According to HSE06@PBE, ordered MoS1.5Te0.5 (P3m1, #156) (-4.5% equibiaxial strain in (0001), other strain components zero) has a computed energy band gap of 1.0 eV. At the GGA-PBE level, a sheet of Ta2NiSe5 (+3% biaxial strain in its plane) shows a computed energy band gap of 0.0 eV. At the LDA (VWN) level, Al5Cu2NiCo2 (P4mm, #99) ((001)-plane biaxial strain: +1.5%) shows a computed energy band gap of 0.0 eV. At the HSE06@PBE level, Au3RbSe2 (P-3m1, #164) ((0001)-plane biaxial strain: +2.4%) shows a computed energy band gap of 2.0 eV. According to HSE06@PBE, Na2H8AsPO10 (Pm, #6) (at 9 GPa) has a computed energy band gap of 6.8 eV. According to TPSS, GaCuO2 (P63/mmc, #194) (in the CuInO2 lattice) has a computed energy band gap of 0.0 eV. When unstrained GaCuO2 (delafossite) is measured, the optical gap is 3.6 eV (direct absorption edge). At the r²SCAN0 level, cubic TiSrO3 (Pm-3m, #221) shows a computed energy band gap of 4.3 eV. Experiment gives it a band gap of 3.22 eV. At the revTPSS level, γ′-Fe4N (Pm-3m) shows a computed energy band gap of 0.0 eV. At the revTPSS level, Sn2Si5Ge (P3m1) shows a computed energy band gap of 0.0 eV. According to HSE06+D3(BJ)-ATM, ordered In0.25Sc0.75N (P-6m2, #187) (under +2.25% shear between [11-20] and [0001]) has a computed energy band gap of 2.2 eV. At the GW (G0W0 from PBE) level, LaScAl2O6 (Imm2) shows a computed energy band gap of 6.0 eV. At the HSE06@PBE level, CdS (P3m1, #156) shows a computed energy band gap of 1.9 eV. As measured, CdS (wurtzite, zincblende) has a band gap of 2.42 eV (300 K, direct). According to LDA (VWN), Rh2Bi (Fm-3m) has a computed energy band gap of 0.0 eV. At the PBE0 level, CrCsP2Se7 (C2, #5) shows a computed energy band gap of 2.9 eV. At the PBE0@PBE level, MgCa2H4P2O10 (P-1, #2) ((001)-plane biaxial strain: -2%) shows a computed energy band gap of 8.5 eV. At the GGA-PBE level, Al3P2As (P3m1, #156) (-1.5% [0001] uniaxial strain) shows a computed energy band gap of 1.4 eV. According to r2SCAN meta-GGA, Sr4SbNbS8 (C2/m, #12) has a computed energy band gap of 0.0 eV. At the HSE06 hybrid DFT level, Ga2O2Se (I4/mmm, #139) shows a computed energy band gap of 0.0 eV. At the mBJ level, ordered Ge0.5Sn0.5O (P4mm, #99) shows a computed energy band gap of 1.0 eV. At the GGA-PBEsol level, Cu2GaAl2 (P3m1) (at 6 GPa) shows a computed energy band gap of 0.0 eV. At the PBE0 level, SnMgO3 (C2/m, #12) shows a computed energy band gap of 4.3 eV. Experiment gives SnMgO3 (phase not stated) an optical gap of 3.38 eV (film, direct allowed, spray-deposited from 1:1 Mg:Sn solution, annealed at 500 C, Tauc plot). According to GGA-PBEsol, Co3Mn (Pmmm, #47) (remark: doubtful) has a computed energy band gap of 0.0 eV. According to GGA-PBEsol, PdFe (R-3m, #166) (AFM, alternating (0001) planes) has a computed energy band gap of 0.0 eV. At the GGA-PBE level, Cd7SSe2Te4 (Cm, #8) shows a computed energy band gap of 0.4 eV.